Simulation summary

Compound & Symmetry & Theory & Specific heat capacity at constant volume c$_V$ (T = 298 K) [J g⁻¹ K⁻¹] \\
\hline
trigonal LaScTeO$_6$ & P-31c, #163 & r2SCAN meta-GGA & 0.416 \\
monoclinic SmZrF$_7$ & P2$_1$, #4 & r2SCAN meta-GGA & 0.513 \\
GeAs4Se8 & F-43m & r2SCAN+rVV10 & 0.310 \\
spodiosite-type Ca$_2$(AsO$_4$)Cl & - & r2SCAN meta-GGA & 0.618 \\
monoclinic SrPd(SeO$_3$)$_2$ & C2/c, #15 & r2SCAN meta-GGA & 0.430 \\
Ba2HOBr & P3m1 & r2SCAN+rVV10 & 0.276 \\
Na2Cu3Ge4O12 & P-1 & r2SCAN meta-GGA & 0.547 \\
orthorhombic BaAu$_2$SnSe$_4$ & I222, #23 & r2SCAN+rVV10 & 0.199 \\
high-pressure (VO)$_2$P$_2$O$_7$ & - & r2SCAN+U & 0.675 \\
orthorhombic GaCl$_2$ & Pnna, #52 & r2SCAN+rVV10 & 0.499 \\
orthorhombic Sr$_3$AlP$_3$ & Cmce, #64 & r2SCAN+rVV10 & 0.419 \\
NiCo3F8 & P1 & r2SCAN+U & 0.664 \\
monoclinic Ba$_2$Mg$_3$F$_{10}$ & C2/m, #12 & r2SCAN meta-GGA & 0.592 \\
tetragonal Mg$_2$HgZn$_2$Se$_5$ & I-4m2, #119 & r2SCAN+rVV10 & 0.303 \\
KV2SbO8 & Pnma & r2SCAN meta-GGA & 0.563 \\
Sr3Cu2Fe2O5S2 & I4/mmm & r2SCAN meta-GGA & 0.470 \\
MnSc2S4 & Fd-3m & r2SCAN meta-GGA & 0.576 \\
CuBO2 & I-42d & r2SCAN meta-GGA & 0.590 \\
trigonal K$_2$Al$_2$Sb$_2$O$_7$ & P-3m1, #164 & r2SCAN meta-GGA & 0.503 \\
cubic Zn$_4$P$_6$N$_{12}$Se & I-43m, #217 & r2SCAN meta-GGA & 0.495 \\
LiLa2HO3 & Immm & r2SCAN meta-GGA & 0.392 \\
Sr3Si2As4 & C2/c & r2SCAN+rVV10 & 0.336 \\
paramontroseite VO$_2$ & - & r2SCAN+U & 0.651 \\
rhombohedral SrGa$_2$As$_2$O$_7$ & R32, #155 & r2SCAN meta-GGA & 0.468 \\
cubic FrCaBO$_3$ & P2$_1$3, #198 & r2SCAN meta-GGA & 0.334 \\
monoclinic Ag$_2$Ga$_2$Te$_3$Se & C2, #5 & r2SCAN+rVV10 & 0.235 \\
monoclinic Cd$_3$O$_2$S & Cc, #9 & r2SCAN meta-GGA & 0.328 \\
tetragonal BaTe$_3$ & P-42$_1$m, #113 & r2SCAN+rVV10 & 0.189 \\
zincblende BP & - & r2SCAN meta-GGA & 0.690 \\
monoclinic Ba$_2$Ag(PO$_4$)$_2$ & C2/m, #12 & r2SCAN meta-GGA & 0.403 \\
Li3TaO4 & P2/c & r2SCAN meta-GGA & 0.564 \\
monoclinic AgZnGaSe$_3$ & Cm, #8 & r2SCAN+rVV10 & 0.296 \\